Calculated properties

PBEsol gives W3Au (Pm-3n) (-1.6% uniaxial strain along [111]) a uniaxial stress, positive in tension of -1.781 GPa. PBEsol gives Sc₂Cu₂Ga (P4/mbm) (+2.4% uniaxial strain along [110], other dimensions held) a uniaxial stress, positive in tension of 3.366 GPa. PBEsol gives PbSnSeTe (P4mm) (-3% uniaxial strain along [001]) a uniaxial stress, positive in tension of -4.138 GPa. PBEsol gives MnB₂ (P6/mmm) (+2.4% uniaxial strain along [0001], other dimensions held) a uniaxial stress, positive in tension of 7.842 GPa. PBEsol predicts that Ir₃Co (I4/mmm) (-1% uniaxial strain along [001]) has a uniaxial stress, positive in tension of -4.245 GPa. HSE06 gives Cu₂GaAlS₄ (I4̄) (-1.5% uniaxial strain along [110]) (remark: doubtful: the cell may not be fully relaxed) a uniaxial stress, positive in tension of -1.933 GPa. r2SCAN+SOC gives Pb3Sn3S4Se2 (P3m1) (-3% uniaxial strain along [11-20]) a uniaxial stress, positive in tension of -1.440 GPa. r2SCAN gives MnCo2Sn (Fm-3m) (+2% uniaxial strain along [110]) a uniaxial stress, positive in tension of 4.689 GPa. r2SCAN gives orthorhombic-I HfO2 (Pbca) (+2% uniaxial strain along [100], other dimensions held) a uniaxial stress, positive in tension of 8.313 GPa. PBEsol predicts that La₂Pd₃CuGa₄ (P4̄m2) (-2.4% uniaxial strain along [100], other dimensions held) has a uniaxial stress, positive in tension of -4.004 GPa. PBEsol gives PtSn4-type IrSn₄ (+2% uniaxial strain along [001], other dimensions held) a uniaxial stress, positive in tension of 2.763 GPa. PBEsol predicts that SiO₂ (P6₃22) (-3% uniaxial strain along [1-100]) has a uniaxial stress, positive in tension of -2.067 GPa.